Computed values

Calculations on orthorhombic ordered W₀.₂₅Mo₀.₇₅ (Immm) (on the lattice of TiMo3) with HSE03 yield a lowest ω_opt(Γ) (< 0 if imaginary) of 134.0 1/cm. Calculations on rhombohedral In₃AlAs₃Bi (R3m) with r2SCAN+D4 (remark: doubtful: it includes the strain energy of another functional's geometry) yield a heat of formation of -0.25 eV per atom. With PBEsol, we obtain for monoclinic Na₂CdGeSe₃S (Cm) a mean Se–neighbor distance (2 nearest neighbors) of 2.533 angstrom and a mean S–neighbor distance (2 nearest neighbors) of 2.399 angstrom. Calculations on orthorhombic BaCu₂Si₂N (Fmmm) with r2SCAN yield an electronic density of states near the Fermi level (within about 0.4 eV) of 0.297 states/eV per atom and a maximum zone-centre phonon frequency ω_max of the modelled cell of 943.1 1/cm. Calculations on rhombohedral Pb₂TeI₂ (R3̄m) with rVV10 yield a heat of formation of -0.75 eV per atom. Calculations on Heusler YAu₂In (Fm3̄m) with HSE06 (remark: doubtful) yield a mean Fermi velocity ⟨vF⟩ of 9.641 10⁵ m/s. With rVV10, we obtain for monoclinic Sb₃InSe₂S₂Te₂ (Cm) a V/N of 28.5 Å3/atom. Calculations on tetragonal ZnCuSnSiAs₄ (I4̄) with LDA yield a V/N of 21.9 Å3/atom. With TASK, we obtain for MgLaScCd (F-43m) a computed energy gap of 0.00 eV. With OFR2, we obtain for PtPdNi2Si2 (P4mm) (-0.8% uniaxial strain along [001]) a V/N of 12.5 Å3/atom. With r2SCAN+SOC, we obtain for Zn4STe3 (Cm) a heat of formation of -0.62 eV per atom. With PET-MAD-S 1.6 (machine-learned potential), we obtain for AlSiP (R3m) (+2.25% biaxial strain in the (11-20) plane) a V/N of 21.3 Å3/atom.